First-principles data

Formula & Space group & Method & Averaged Rb self-IFC [N/m] & Averaged Hg self-IFC [N/m] & Averaged Pd self-IFC [N/m] & Averaged Cl self-IFC [N/m] \\
\hline
Rb2Hg2PdCl8 & C2/m & r2SCAN+rVV10 & 30 & 131 & 231 & 77 \\